First-principles data

Formula	Space group	System	Theory	Remark	Result
Ti₄ON₃	Pm-3m	dilute Te impurity	DFT-r2SCAN	it replaces N	enthalpy of solution at saturation 7.44 eV; misfit volume ΔV 23.5 Å³ per solute atom
scandium cobalt boride Sc₂Co₂₁B₆	Fm-3m	dilute Cu impurity	DFT-r2SCAN	it replaces Co	enthalpy of solution at saturation 0.20 eV; misfit volume ΔV -0.4 Å³ per solute atom
palladium silicide	P-62m	dilute Ga impurity	DFT-r2SCAN	it replaces Si	enthalpy of solution at saturation -0.12 eV; misfit volume ΔV 2.5 Å³ per solute atom
Sr2Bi2Ti2OF2	I4/mmm	dilute Cu solute	DFT-r2SCAN	it replaces O	enthalpy of solution at saturation 0.28 eV; misfit volume ΔV 20.7 Å³ per solute atom
Nb-Pd compound NbPd₂	Immm	dilute Si impurity	DFT-r2SCAN	it replaces Pd	enthalpy of solution at saturation 0.85 eV; misfit volume ΔV -1.3 Å³ per solute atom
Ta3Ni20B6	Fm-3m	dilute Sc solute	DFT-r2SCAN	it replaces Ta	enthalpy of solution at saturation -0.08 eV; misfit volume ΔV 1.7 Å³ per solute atom
hafnium palladium antimonide Hf₂PdSb₃	P-4m2	dilute Mn impurity	DFT-r2SCAN	it replaces Pd	enthalpy of solution at saturation 0.17 eV; misfit volume ΔV 2.5 Å³ per solute atom; impurity magnetic moment 4.1 Bohr magnetons
titanium trialuminide	I4/mmm	dilute Ni impurity	DFT-r2SCAN	it replaces Al	enthalpy of solution at saturation 0.52 eV; misfit volume ΔV -5.8 Å³ per solute atom
Eu2Mn5Al12	R-3m	dilute Sc solute	DFT-r2SCAN	it replaces Eu	enthalpy of solution at saturation 0.77 eV; misfit volume ΔV -11.2 Å³ per solute atom; impurity magnetic moment -0.2 Bohr magnetons
D03 W₃Ta	-	dilute Al impurity	DFT-r2SCAN	it replaces W	enthalpy of solution at saturation 0.84 eV; misfit volume ΔV -0.3 Å³ per solute atom
B2 CoFe	-	dilute Ge impurity	DFT-r2SCAN	it replaces Fe	enthalpy of solution at saturation 0.08 eV; misfit volume ΔV 1.2 Å³ per solute atom
PtTe	R-3m	dilute P solute	r2SCAN+rVV10	it replaces Te	enthalpy of solution at saturation 0.96 eV; misfit volume ΔV -4.3 Å³ per solute atom
CuAu-I-type IrMn	-	dilute Al impurity	DFT-r2SCAN	it replaces Mn	enthalpy of solution at saturation 0.21 eV; misfit volume ΔV 1.2 Å³ per solute atom
In₄As₃Se	I-42m	dilute N at the Se position	r2SCAN+rVV10	-	enthalpy of solution at saturation -0.32 eV; misfit volume ΔV -49.4 Å³ per solute atom
titanium tantalum carbide Ti₇TaC₈	Fm-3m	dilute La impurity	DFT-r2SCAN	it replaces Ti	enthalpy of solution at saturation 5.56 eV; misfit volume ΔV 17.7 Å³ per solute atom
lanthanum manganese silicide LaMnSi₂	Cmcm	dilute Sb impurity	DFT-r2SCAN	it replaces Si	enthalpy of solution at saturation 1.45 eV; misfit volume ΔV 13.7 Å³ per solute atom